Task: estimate the r²SCAN+U and HSE06 result for ZnCrSF$_5$ (P1) (remark: signs depend on the cell's orientation).
Answer: piezoelectric matrix element d$_{31}$ (strain-charge form) -3.4 pC/N, piezoelectric matrix element d$_{32}$ (strain-charge form) -0.5 pC/N, piezoelectric matrix element d$_{33}$ (strain-charge form) -5.2 pC/N, piezoelectric matrix element d$_{34}$ (strain-charge form) 0.8 pC/N, piezoelectric matrix element d$_{35}$ (strain-charge form) 12.2 pC/N and piezoelectric matrix element d$_{36}$ (strain-charge form) -0.7 pC/N

Q: What does r²SCAN+rVV10 and r²SCAN give for Sn3As4 (P-43m) (remark: signs depend on the cell's orientation)?
A: The piezoelectric matrix element d$_{14}$ (strain-charge form) is 8.6 pC/N.

Q: What does r²SCAN+rVV10 and r²SCAN give for Mo2Te3Se (P3m1) (remark: signs depend on the cell's orientation)?
A: The piezoelectric matrix element d$_{15}$ (strain-charge form) is 1.4 pC/N, the piezoelectric matrix element d$_{22}$ (strain-charge form) is 0.3 pC/N, the piezoelectric matrix element d$_{31}$ (strain-charge form) is -0.1 pC/N and the piezoelectric matrix element d$_{33}$ (strain-charge form) is 4.2 pC/N.

Q: What does r²SCAN give for CaGeN2 (I-42d) (remark: signs depend on the cell's orientation)?
A: The piezoelectric matrix element d$_{14}$ (strain-charge form) is 6.4 pC/N and the piezoelectric matrix element d$_{36}$ (strain-charge form) is 228 pC/N.

Task: estimate the r²SCAN+U and HSE06 result for NiSc$_2$SnO$_6$ (R3) (remark: signs depend on the cell's orientation).
Answer: piezoelectric matrix element d$_{11}$ (strain-charge form) 0.8 pC/N, piezoelectric matrix element d$_{14}$ (strain-charge form) 1.4 pC/N, piezoelectric matrix element d$_{15}$ (strain-charge form) 3.3 pC/N, piezoelectric matrix element d$_{22}$ (strain-charge form) 1.2 pC/N, piezoelectric matrix element d$_{31}$ (strain-charge form) 0.1 pC/N and piezoelectric matrix element d$_{33}$ (strain-charge form) -1.5 pC/N

Q: What does r²SCAN+U and HSE06 give for SnV$_3$O$_9$ (Cc) (remark: signs depend on the cell's orientation)?
A: The piezoelectric matrix element d$_{11}$ (strain-charge form) is -2.1 pC/N, the piezoelectric matrix element d$_{12}$ (strain-charge form) is 0.5 pC/N, the piezoelectric matrix element d$_{13}$ (strain-charge form) is -0.2 pC/N, the piezoelectric matrix element d$_{15}$ (strain-charge form) is -0.8 pC/N, the piezoelectric matrix element d$_{24}$ (strain-charge form) is 0.1 pC/N and the piezoelectric matrix element d$_{26}$ (strain-charge form) is 0.9 pC/N.

Q: What does r²SCAN give for Ba$_2$MoO$_5$ (P1) (remark: signs depend on the cell's orientation)?
A: The piezoelectric matrix element d$_{31}$ (strain-charge form) is -0.1 pC/N, the piezoelectric matrix element d$_{32}$ (strain-charge form) is 0.1 pC/N, the piezoelectric matrix element d$_{33}$ (strain-charge form) is 0.0 pC/N, the piezoelectric matrix element d$_{34}$ (strain-charge form) is 0.0 pC/N, the piezoelectric matrix element d$_{35}$ (strain-charge form) is -0.1 pC/N and the piezoelectric matrix element d$_{36}$ (strain-charge form) is 1.0 pC/N.

Q: What does r²SCAN+rVV10 and PBEsol+U give for MnGa$_2$Te$_3$S (P1) (remark: signs depend on the cell's orientation)?
A: The piezoelectric matrix element d$_{11}$ (strain-charge form) is 1.5 pC/N, the piezoelectric matrix element d$_{12}$ (strain-charge form) is -0.7 pC/N, the piezoelectric matrix element d$_{13}$ (strain-charge form) is 0.2 pC/N, the piezoelectric matrix element d$_{14}$ (strain-charge form) is 1.1 pC/N, the piezoelectric matrix element d$_{15}$ (strain-charge form) is 1.9 pC/N and the piezoelectric matrix element d$_{16}$ (strain-charge form) is -1.0 pC/N.

Q: What does r²SCAN give for BaPd(IO3)4 (P1) (remark: signs depend on the cell's orientation)?
A: The piezoelectric matrix element d$_{21}$ (strain-charge form) is 0.4 pC/N, the piezoelectric matrix element d$_{22}$ (strain-charge form) is -2.2 pC/N, the piezoelectric matrix element d$_{23}$ (strain-charge form) is -8.2 pC/N, the piezoelectric matrix element d$_{24}$ (strain-charge form) is 10.8 pC/N, the piezoelectric matrix element d$_{25}$ (strain-charge form) is 22.6 pC/N and the piezoelectric matrix element d$_{26}$ (strain-charge form) is -26.6 pC/N.

Q: What does r²SCAN give for wurtzite-derived Zn$_3$MoN$_4$ (remark: signs depend on the cell's orientation)?
A: The piezoelectric matrix element d$_{15}$ (strain-charge form) is 2.1 pC/N, the piezoelectric matrix element d$_{24}$ (strain-charge form) is 5.1 pC/N, the piezoelectric matrix element d$_{31}$ (strain-charge form) is 2.2 pC/N, the piezoelectric matrix element d$_{32}$ (strain-charge form) is 1.5 pC/N and the piezoelectric matrix element d$_{33}$ (strain-charge form) is -3.8 pC/N.

Q: What does r²SCAN give for Ag3Ga2AlSe6 (I-4) (remark: signs depend on the cell's orientation)?
A: The piezoelectric matrix element d$_{14}$ (strain-charge form) is -13.5 pC/N, the piezoelectric matrix element d$_{15}$ (strain-charge form) is -0.2 pC/N, the piezoelectric matrix element d$_{31}$ (strain-charge form) is -0.1 pC/N and the piezoelectric matrix element d$_{36}$ (strain-charge form) is -1.3 pC/N.

Task: estimate the r²SCAN+rVV10 and r²SCAN result for CuAlBr4 (P-42c) (remark: signs depend on the cell's orientation).
Answer: piezoelectric matrix element d$_{14}$ (strain-charge form) 5.4 pC/N and piezoelectric matrix element d$_{36}$ (strain-charge form) 11.7 pC/N

Q: What does r²SCAN+U and HSE06 give for GeV$_3$O$_9$ (Cc) (remark: signs depend on the cell's orientation)?
A: The piezoelectric matrix element d$_{11}$ (strain-charge form) is -2.1 pC/N, the piezoelectric matrix element d$_{12}$ (strain-charge form) is 1.0 pC/N, the piezoelectric matrix element d$_{13}$ (strain-charge form) is -0.2 pC/N, the piezoelectric matrix element d$_{15}$ (strain-charge form) is -1.0 pC/N, the piezoelectric matrix element d$_{24}$ (strain-charge form) is 0.3 pC/N and the piezoelectric matrix element d$_{26}$ (strain-charge form) is 0.9 pC/N.

Task: estimate the r²SCAN result for ZnGeAsP (Cc) (remark: signs depend on the cell's orientation).
Answer: piezoelectric matrix element d$_{31}$ (strain-charge form) 1.2 pC/N, piezoelectric matrix element d$_{32}$ (strain-charge form) -1.1 pC/N, piezoelectric matrix element d$_{33}$ (strain-charge form) 0.0 pC/N and piezoelectric matrix element d$_{35}$ (strain-charge form) -0.2 pC/N

Task: estimate the r²SCAN result for YCuSe2 (P3m1) (remark: signs depend on the cell's orientation).
Answer: piezoelectric matrix element d$_{15}$ (strain-charge form) -7.5 pC/N, piezoelectric matrix element d$_{22}$ (strain-charge form) 1.7 pC/N, piezoelectric matrix element d$_{31}$ (strain-charge form) -0.2 pC/N and piezoelectric matrix element d$_{33}$ (strain-charge form) -1.4 pC/N

Task: estimate the r²SCAN and HSE06 result for MgPt3(SO4)6 (R3) (remark: signs depend on the cell's orientation).
Answer: piezoelectric matrix element d$_{11}$ (strain-charge form) 1.3 pC/N, piezoelectric matrix element d$_{14}$ (strain-charge form) -1.2 pC/N, piezoelectric matrix element d$_{15}$ (strain-charge form) -1.6 pC/N, piezoelectric matrix element d$_{22}$ (strain-charge form) -0.1 pC/N, piezoelectric matrix element d$_{31}$ (strain-charge form) -1.4 pC/N and piezoelectric matrix element d$_{33}$ (strain-charge form) 5.3 pC/N